Computed values

Compound; Space group; Case; Functional; Result; measured
cobalt manganese fluoride CoMnF6; R-3; -; r2SCAN meta-GGA; "density 4.12 g/cm³; energy above competing phases -48 meV/atom; cohesive energy 4.20 eV/atom"; -
BeTi2N3; P2/m; -; r2SCAN+rVV10; "density 4.49 g/cm³; cohesive energy 6.32 eV/atom; states at Fermi level 0.256 per eV per atom"; -
CeFe3Pd12 intermetallic; R-3m; -; r2SCAN meta-GGA; "density 10.82 g/cm³; energy above competing phases 23 meV/atom; cohesive energy 4.50 eV/atom; states at Fermi level 0.40 per eV per atom"; -
lanthanum palladium iodide La6PdI10; P-3m1; -; r2SCAN+rVV10; "density 5.53 g/cm³; energy above competing phases 14 meV/atom; cohesive energy 4.15 eV/atom; states at Fermi level 0.17 per eV per atom"; -
Co3Mn2O6(OH)4; Cm; -; r2SCAN+rVV10; "density 5.18 g/cm³; energy above competing phases 23 meV/atom; cohesive energy 4.64 eV/atom"; -
berlinite (AlPO4); P3121; -; r2SCAN meta-GGA; "density 2.62 g/cm³; energy above competing phases -81 meV/atom; cohesive energy 5.90 eV/atom"; density = 2.56 g/cm³ (berlinite)
YNiGa intermetallic; Pnma; -; r2SCAN meta-GGA; "density 6.75 g/cm³; energy above competing phases -30 meV/atom; cohesive energy 4.53 eV/atom; states at Fermi level 0.60 per eV per atom"; -
spinel zinc ferrite; Fd-3m; -; r2SCAN meta-GGA; "density 5.36 g/cm³; energy above competing phases 30 meV/atom; cohesive energy 4.81 eV/atom"; density = 5.33 g/cm³ (spinel, X-ray density)
2H-WTe2; P63/mmc; -; GGA-PBE; "density 8.62 g/cm³; energy above competing phases 28 meV/atom; cohesive energy 4.48 eV/atom"; WTe2 (Pmn21): density = 9.43 g/cm³
barium palladium arsenide BaPd2As4; I4/mmm; -; r2SCAN meta-GGA; "density 6.51 g/cm³; energy above competing phases 115 meV/atom; cohesive energy 3.67 eV/atom; states at Fermi level 0.30 per eV per atom"; -
cesium manganese fluoride Cs3MnF6; I4/mmm; -; r2SCAN+U; "density 4.44 g/cm³; energy above competing phases 16 meV/atom"; -
LiSr2F4; P-3m1; -; r2SCAN meta-GGA; "density 3.49 g/cm³; energy above competing phases 40 meV/atom; cohesive energy 4.83 eV/atom; states at Fermi level 0.05 per eV per atom"; -
double perovskite Ba2CoWO6; -; -; GGA-PBE; "density 7.52 g/cm³; energy above competing phases 45 meV/atom; cohesive energy 5.89 eV/atom"; -
Ca2SBr2; P-3m1; -; r2SCAN+rVV10; "density 3.22 g/cm³; energy above competing phases 10 meV/atom; cohesive energy 4.45 eV/atom"; -
Li3CoNiGa3 intermetallic; R3m; -; r2SCAN meta-GGA; "density 5.80 g/cm³; energy above competing phases 68 meV/atom; cohesive energy 3.09 eV/atom; states at Fermi level 0.42 per eV per atom"; -
Sr2Pd2Al; Fdd2; -; GGA-PBE; "density 5.49 g/cm³; energy above competing phases -14 meV/atom; cohesive energy 3.49 eV/atom; states at Fermi level 0.57 per eV per atom"; -
CsAgTe2; I4/mmm; -; r2SCAN meta-GGA; "density 5.67 g/cm³; energy above competing phases 33 meV/atom; cohesive energy 2.63 eV/atom; states at Fermi level 0.46 per eV per atom"; -
strontium gold gallium silicide Sr2AuGaSi2; Imm2; -; GGA-PBE; "density 5.56 g/cm³; energy above competing phases -31 meV/atom; cohesive energy 3.59 eV/atom; states at Fermi level 0.50 per eV per atom"; -
cobalt iridium hydride Co2IrH5; P1; -; r2SCAN meta-GGA; "density 8.36 g/cm³; cohesive energy 3.33 eV/atom; states at Fermi level 0.132 per eV per atom"; -
Sr2Mn4GeP3; C2/m; -; r2SCAN meta-GGA; "density 4.69 g/cm³; cohesive energy 3.91 eV/atom; states at Fermi level 0.01 per eV per atom"; -
copper magnesium oxide Cu2MgO4; C2/m; -; r2SCAN+rVV10; "density 5.13 g/cm³; energy above competing phases 60 meV/atom; cohesive energy 4.35 eV/atom"; -
zirconium manganese gallium germanide ZrMn6Ga2Ge4; P6/mmm; -; r2SCAN meta-GGA; "density 7.62 g/cm³; cohesive energy 3.81 eV/atom; states at Fermi level 0.417 per eV per atom"; -
PdBi2; I4/mmm; -; r2SCAN+rVV10; "density 11.79 g/cm³; energy above competing phases 49 meV/atom; cohesive energy 3.35 eV/atom; states at Fermi level 0.42 per eV per atom"; density = 11.87 g/cm³ (β, X-ray density)
LiAuI3Cl; Pc; without spin polarization; r2SCAN+rVV10; "density 5.58 g/cm³; cohesive energy 2.50 eV/atom"; -